First-principles data

Crystal  System  Method  Remark  Result
third transition state (TS3) in the aqueous cleavage of the Si-Si bond of Si(SiH3)F2-SiH3, a cluster model of silicon, by HF2⁻  2 further explicit waters, etchant at 1 mol/L, associative path; at this point: Si-O forms and 3 H transfers  B3LYP-D4/C-PCM  -  d(Si–Si) for the bond to the leaving group 4.156 Å; abs(ν_imag) 634 cm⁻¹; Si-O distance (forming bond) 2.562 Å; ∠(forming bond, bond to LG) 96 degrees
the first transition state in the aqueous oxidation of the Si-Si bond of SiH-Si at a corner of a ten-atom cage cut from silicon and capped with H, as on a (111) face (a cluster model of silicon) by ClO⁻  3 further explicit waters, etchant at 1 mol/L, multistep oxidation; at this point: Si-O forms  B3LYP-D4/C-PCM  -  d(Si–Si) for the bond to the leaving group 2.353 Å; abs(ν_imag) 88 cm⁻¹
second transition state in the aqueous cleavage of the Si-Si bond of Si(OH)3-Si(OH)3 (a cluster model of silicon) by HF2⁻  3 further explicit waters, etchant at 1 mol/L, associative path; at this point: Si-Si breaks  B3LYP-D4/C-PCM  -  d(Si–Si) for the bond to the leaving group 3.107 Å; abs(ν_imag) 106 cm⁻¹
the transition state in the aqueous oxidation of the Si-Si bond of SiH2-Si on an edge of a ten-atom cage cut from silicon and capped with H, as on a (100) face (a cluster model of silicon) by H2O2 with HCl  3 further explicit waters, etchant at 1 mol/L, its parts already together, one-step oxidation; at this point: 2 Si-O bonds form, Si-Si breaks, O-O breaks and 2 H transfers  B3LYP-D4/C-PCM  -  d(Si–Si) for the bond to the leaving group 2.429 Å; abs(ν_imag) 463 cm⁻¹; Si-O distance (forming bond) 1.928 Å; ∠(forming bond, bond to LG) 73 degrees
second intermediate in the aqueous cleavage of the Si-Si bond of SiH2F-SiH3 (a cluster model of silicon) by HF2⁻ with NH4⁺  3 further explicit waters, etchant at 1 mol/L, its parts already together, associative path; at this point: with the bond broken and a new group on the center  B3LYP-D4/C-PCM  -  d(Si–Si) for the bond to the leaving group 4.141 Å
intermediate in the aqueous cleavage of the Si-Si bond of Si(SiH3)3-SiH3 (a cluster model of silicon) by acid hydrolysis with H3O⁺  3 further explicit waters, etchant at 1 mol/L, dissociative path; at this point: with the bond broken and nothing in its place  B3LYP-D4/C-PCM  -  d(Si–Si) for the bond to the leaving group 2.975 Å
intermediate in the aqueous oxidation of the Si-Si bond of Si(OH)-Si at a corner of a ten-atom cage cut from silicon and capped with H, as on a (111) face (a cluster model of silicon) by H2O2 with HF  3 further explicit waters, etchant at 1 mol/L, its parts already together, multistep oxidation; at this point: adduct  B3LYP-D4/C-PCM  -  d(Si–Si) for the bond to the leaving group 2.354 Å
third intermediate in the aqueous cleavage of the Si-Si bond of SiF3-Si(SiH3)2GeH3 (a cluster model of SiGe) by F⁻  3 further explicit waters, etchant at 1 mol/L, associative path; at this point: with the bond broken and a new group on the center  B3LYP-D4/C-PCM  -  d(Si–Si) for the bond to the leaving group 5.256 Å; length of the new Si-O bond 1.707 Å; angle θ between the newly formed bond and the bond to the leaving group (LG) 39 degrees
third intermediate in the aqueous cleavage of the Si-Si bond of SiH2(SiH3)-SiH3 (a cluster model of silicon) by HF2⁻  6 further explicit waters, etchant at 1 mol/L, associative path; at this point: with the bond broken and a new group on the center  B3LYP-D4/C-PCM  -  d(Si–Si) for the bond to the leaving group 4.638 Å
intermediate in the aqueous cleavage of the Si-Si bond of Si(OH)3-SiH2BH3⁻ (a cluster model of boron-doped silicon) by OH⁻  3 further explicit waters, etchant at 1 mol/L, associative path; at this point: adduct  B3LYP-D4/C-PCM  continuum solvation is poor at so high a charge  d(Si–Si) for the bond to the leaving group 2.366 Å
third transition state (TS3) in the aqueous cleavage of the Si-Si bond of Si(SiH3)(OH)2-SiH3, a cluster model of silicon, by OH⁻  1 further explicit water, etchant at 1 mol/L, associative path; at this point: H transfer  B3LYP-D4/C-PCM  -  d(Si–Si) for the bond to the leaving group 4.034 Å; abs(ν_imag) 1174 cm⁻¹
first transition state in the aqueous oxidation of the Si-Si bond of SiHF-Si on an edge of a ten-atom cage cut from silicon and capped with H, as on a (100) face (a cluster model of silicon) by H2O2 with NH3  3 further explicit waters, etchant at 1 mol/L, its parts already together, multistep oxidation; at this point: Si-O forms and H transfer  B3LYP-D4/C-PCM  -  d(Si–Si) for the bond to the leaving group 2.351 Å; abs(ν_imag) 626 cm⁻¹; Si-O distance (forming bond) 2.466 Å; ∠(forming bond, bond to LG) 87 degrees
the first intermediate in the aqueous cleavage of the Si-Si bond of SiHF-Si on an edge of a ten-atom cage cut from silicon and capped with H, as on a (100) face (a cluster model of silicon) by F⁻ with NH4⁺  3 further explicit waters, etchant at 1 mol/L, its parts already together, associative path; at this point: adduct  B3LYP-D4/C-PCM  -  d(Si–Si) for the bond to the leaving group 2.359 Å
the first transition state in the aqueous oxidation of the Si-Si bond of Si(SiH3)(SnH3)(OH)-SiH3 (a cluster model of SiGeSn) by H2O2  3 further explicit waters, etchant at 1 mol/L, multistep oxidation; at this point: Si-O forms and H transfer  B3LYP-D4/C-PCM  -  d(Si–Si) for the bond to the leaving group 2.342 Å; abs(ν_imag) 562 cm⁻¹; Si-O distance (forming bond) 2.005 Å; ∠(forming bond, bond to LG) 92 degrees